The jump of one matrix silicon atom into an adjacent vacant silicon site in rhombohedral CaSi₂ [R3̄m] (2.43 Å hop between symmetry-equivalent Si sites (Wyckoff 6c, shortest bond Si–Si 2.43 Å), jump vector (-0.33, 0.33, -0.03) in fractional coordinates) was studied in r2SCAN + a wind-force scattering model (remark: this method missed its lab check; the scattering model may not suit this case; may be far off, as the crystal has few carriers), where its electron-wind coefficient K = Z*_wind ρ for current along the jump (negative for a push along the electron flow) equals -208 μΩ cm and its electron wind force coefficient K, ρZ*_wind, for I ⊥ c axis (negative if the atom is driven along the electron flow) equals -165 μΩ cm.
The impurity-diffusion jump of one indium atom into a neighboring copper vacancy in cubic Cu [Fm3̄m] (migration path of 2.53 Å, initial-to-final site vector (0, 0.5, 0.5) in crystal coordinates) was studied in PBEsol + a wind-force scattering model (remark: the same calculation in r2SCAN missed its lab check), where its electron-wind coefficient K = Z*_wind ρ for current along the jump (negative for a push along the electron flow) equals -96 μΩ cm.